WMo₁₁ (Immm), +5.4% [001]/[010] shear strain by vdW-DF-C09 → average DOS within approximately ±0.4 eV of the Fermi level 0.655 states/eV per atom
CaMoO₃ (I4/mcm), cell parameters taken from SrMoO₃ by GGA-PBEsol → average DOS within approximately ±0.4 eV of the Fermi level 0.484 states/eV per atom
Fe4Ir8In3Ga (Pm-3m) by GGA-PBEsol → average DOS within approximately ±0.4 eV of the Fermi level 0.877 states/eV per atom, spin polarization around the Fermi energy -66.27 %, max. atomic spin moment ms 3.230 Bohr magnetons
ordered In₂Se₀.₅S₀.₅ (R-3m) by r²SCAN → average DOS within approximately ±0.4 eV of the Fermi level 0.312 states/eV per atom
CaCoGe (Pnma), P = 6 GPa by rMS-RPBEl → average DOS within approximately ±0.4 eV of the Fermi level 0.709 states/eV per atom, enthalpy relative to the P4/nmm phase 80.06 meV per atom
VMnCo4Ga2 (R-3m), +1.5% biaxial strain in the (0001) plane by GGA-PBEsol → average DOS within approximately ±0.4 eV of the Fermi level 0.695 states/eV per atom, spin polarization around the Fermi energy 34.00 %, max. atomic spin moment ms 2.914 Bohr magnetons, strain energy per atom 6.555 meV per atom, average in-plane stress (tensile positive) 6.048 GPa
CaIn₅O₈ (F-43m), P = 5 GPa by MS-B86bl → average DOS within approximately ±0.4 eV of the Fermi level 0.083 states/eV per atom
Fe₂TeSe₆ (P4₂/mnm) by optB88-vdW → average DOS within approximately ±0.4 eV of the Fermi level 0.867 states/eV per atom, spin polarization around the Fermi energy -12.50 %, max. atomic spin moment ms 2.056 Bohr magnetons
In₄HgTe₃ (P2/c) by LDA → average DOS within approximately ±0.4 eV of the Fermi level 0.367 states/eV per atom
Ga₃B₅N₆Sb₂ (Pm), P = 7.5 GPa by BEEF-vdW → average DOS within approximately ±0.4 eV of the Fermi level 0.136 states/eV per atom
Ta₆HfRu (Pmmm) by GGA-PBEsol → average DOS within approximately ±0.4 eV of the Fermi level 1.016 states/eV per atom, energy relative to the ordered I4/mmm structure -16.09 meV per atom
ordered Ti₂InSn₂.₅Ge₀.₅ (Cm) by TM → average DOS within approximately ±0.4 eV of the Fermi level 0.484 states/eV per atom
NbFeIrNi (Pmmm), magnetic ordering: UUD by MS0 → average DOS within approximately ±0.4 eV of the Fermi level 0.545 states/eV per atom, spin polarization around the Fermi energy -7.95 %, max. atomic spin moment ms 1.668 Bohr magnetons, energy difference E − E(ferromagnetic start) 35.60 meV per Fe atom
TiMo₃Se₆Te₂ (Imm2) by MGGAC → average DOS within approximately ±0.4 eV of the Fermi level 0.447 states/eV per atom
Ni₅PdIn₉ (P31m) by r²SCAN+rVV10 → average DOS within approximately ±0.4 eV of the Fermi level 0.313 states/eV per atom
Zr₃RuZn₂ (P4/mmm) by AM05 (remark: doubtful: the average over energy may be far from the value at the Fermi level itself, and can even change the other way) → average DOS within approximately ±0.4 eV of the Fermi level 0.552 states/eV per atom
Li2MgY3S6 (C2/m), +1.5% shear strain between [001] and [010] by r²SCAN → average DOS within approximately ±0.4 eV of the Fermi level 0.228 states/eV per atom, strain energy per atom 0.522 meV per atom, tangential stress 0.559 GPa
vanadium oxydifluoride (C2/c) by r²SCAN → average DOS within approximately ±0.4 eV of the Fermi level 0.254 states/eV per atom, spin polarization around the Fermi energy 99.96 %, max. atomic spin moment ms 1.072 Bohr magnetons
MnFeGe2 (Cmmm) by BEEF-vdW → average DOS within approximately ±0.4 eV of the Fermi level 0.799 states/eV per atom, spin polarization around the Fermi energy -34.65 %, max. atomic spin moment ms 0.808 Bohr magnetons
Ag8CuSn3 (P3m1) by optB86b-vdW (remark: doubtful) → average DOS within approximately ±0.4 eV of the Fermi level 0.364 states/eV per atom
Ta2RuCo (P4/mmm), at 4 GPa by SCAN → average DOS within approximately ±0.4 eV of the Fermi level 0.604 states/eV per atom, max. atomic spin moment ms 1.613 Bohr magnetons
AuPbAs (P2₁3) by SOGGA → average DOS within approximately ±0.4 eV of the Fermi level 0.455 states/eV per atom
ordered Ta₀.₂₅Nb₀.₇₅CoP (Pm), P = 9 GPa by M11-L → average DOS within approximately ±0.4 eV of the Fermi level 0.637 states/eV per atom
NbCu₂ (Cmcm), cell parameters taken from VCu₂ by AM05 → average DOS within approximately ±0.4 eV of the Fermi level 0.652 states/eV per atom
Ti₂Si₂MoC₅ (P3m1), P3m1 ordered phase, 25% dissimilar pairs by r²SCAN → average DOS within approximately ±0.4 eV of the Fermi level 0.304 states/eV per atom
Y₇Ni₂TeSe (Imm2), +1% strain along [001], no Poisson relaxation by HSE (remark: doubtful: the average over energy may be far from the value at the Fermi level itself, and can even change the other way) → average DOS within approximately ±0.4 eV of the Fermi level 0.641 states/eV per atom
La₂MnIr₂ (C2/m) by r²SCAN → average DOS within approximately ±0.4 eV of the Fermi level 0.669 states/eV per atom, max. atomic spin moment ms 3.643 Bohr magnetons
Hf₂Ni₁₂Si₇ (P-3) by r²SCAN+rVV10 → average DOS within approximately ±0.4 eV of the Fermi level 0.467 states/eV per atom
ordered Sn₃Te₀.₅Se₀.₅ (Pmm2) by TM (remark: doubtful) → average DOS within approximately ±0.4 eV of the Fermi level 0.400 states/eV per atom
Hf5TiRh8In2 (P2/m), -1.2% biaxial strain in the (100) plane by HSE → average DOS within approximately ±0.4 eV of the Fermi level 0.502 states/eV per atom
ordered Hf₀.₆Zr₀.₄Se₁.₄Te₀.₆ (P3m1) by vdW-DF-C09 → average DOS within approximately ±0.4 eV of the Fermi level 0.224 states/eV per atom
Mo₃RuIrPt (Amm2), uniaxially strained by -1.2% along [001] by LDA → average DOS within approximately ±0.4 eV of the Fermi level 0.797 states/eV per atom